DFT results

With AMSET (on r2SCAN's bands), we obtain for Ba4BiSbTe in #24 (light: sun, lifetime: 1, gap: HSE06, bands: semilocal) an electron mobility μn in the solar cell of 19.6 cm²/Vs and a hole mobility in the cell of 41.3 cm²/Vs.

Calculations on tellurium disulfide (TeS2) in #18 (light: 520, lifetime: 1, gap: HSE06, bands: semilocal, shift: 0.22) with AMSET (on r2SCAN's bands) (remark: with an input set by hand) yield an electron mobility μn in the solar cell of 29.0 cm²/Vs and a hole mobility in the cell of 57.3 cm²/Vs.

Calculations on CdGaAlSnP4 in #82 (light: lamp, lifetime: 1, gap: HSE06, bands: semilocal) with AMSET (on r2SCAN's bands) yield an electron mobility μn in the solar cell of 721.1 cm²/Vs and a hole mobility in the cell of 170.0 cm²/Vs.

With AMSET (on r2SCAN's bands), we obtain for In12P10S3 in #146 (light: lamp, lifetime: 1, gap: HSE06, bands: semilocal) an electron mobility μn in the solar cell of 1062.1 cm²/Vs and a hole mobility in the cell of 82.6 cm²/Vs.